First-principles data

HSE06 gives Si dangling bond back-bonded to two Si and one O near the HfSiO<sub>4</sub>/Si(001) interface (0.6 Å into the Si from interface 2, the lower (001) face of Si against HfSiO4, total charge 0, reaction: Si• + H2 → Si-H + H) (remark: one path at one site in one model; this method missed its lab check) a reaction energy ΔE<sub>r</sub> with non-interacting reactants and non-interacting products of 1.04 eV. HISS gives a Si dangling bond (backed by three Si, a centre of the Pb family) near the interface of SiO<sub>2</sub> on biaxially strained Si<sub>0.75</sub>Ge<sub>0.25</sub>(110) (in-plane lattice constant of Si) (0.7 Å into the Si0.75Ge0.25 from interface 2, total charge 0, reaction: Si• + H2 → Si-H + H) (remark: one path at one site in one model; the same calculation in HSE06 missed its lab check) a reaction energy ΔE<sub>r</sub> with non-interacting reactants and non-interacting products of 1.10 eV. HISS predicts that an interfacial As dangling bond (two Ga and one As back-bond) in Al<sub>2</sub>O<sub>3</sub> on As-terminated GaAs(001) (1.2 Å into the GaAs from interface 1, the upper As-terminated (001) face of GaAs against Al2O3, total charge 0, reaction: As• + HF → As-F + H) (remark: one path at one site in one model; the dangling bond's spin starts on another atom; an end point may not be fully relaxed; not checked against measurements) has a reaction energy ΔE<sub>r</sub> with non-interacting reactants and non-interacting products of 1.23 eV. RPBE gives an As dangling bond (backed by three Ga) near the interface of HfO2 on GaAs(110) (1.2 Å into the GaAs from interface 2, the lower (110) face of GaAs against HfO2, total charge 0, reaction: As• + HCl → As-Cl + H) (remark: one path at one site in one model; not checked against measurements) a reaction energy ΔE<sub>r</sub> with non-interacting reactants and non-interacting products of 2.84 eV. HISS gives an Si2=N• dangling bond near the Si<sub>3</sub>N<sub>4</sub>/polar GaN interfaces (3.3 Å into the amorphous Si3N4 from interface 2, the N face, (000-1), of GaN against Si3N4, total charge 0, reaction: N• + H2 → N-H + H) (remark: one path at one site in one model; not checked against measurements) a reaction energy ΔE<sub>r</sub> with non-interacting reactants and non-interacting products of 0.01 eV. r2SCAN predicts that the •Ge≡Ge3 defect near the GeO<sub>2</sub>/Ge(110) interface (0.8 Å into the Ge from interface 2, total charge 0, reaction: Ge• + H2 → Ge-H + H) (remark: one path at one site in one model; not checked against measurements) has a reaction energy ΔE<sub>r</sub> with non-interacting reactants and non-interacting products of 1.62 eV. HSE06 gives Si dangling bond back-bonded to two Si and one O near the Al<sub>2</sub>O<sub>3</sub>/Si(001) interface (0.6 Å into the Si from interface 2, the lower (001) face of Si against Al2O3, total charge 0, reaction: Si• + H2 → Si-H + H) (remark: one path at one site in one model; this method missed its lab check) a reaction energy ΔE<sub>r</sub> with non-interacting reactants and non-interacting products of 1.04 eV. LC-ωPBE gives As_2O≡Ga• near Al<sub>2</sub>O<sub>3</sub> on cation-terminated In<sub>0.5</sub>Ga<sub>0.5</sub>As(001) (0.5 Å into the In0.5Ga0.5As from interface 1, the upper cation-terminated (001) face of In0.5Ga0.5As against Al2O3, total charge 0, reaction: Ga• + H2 → Ga-H + H) (remark: one path at one site in one model; not checked against measurements) a reaction energy ΔE<sub>r</sub> with non-interacting reactants and non-interacting products of 1.20 eV.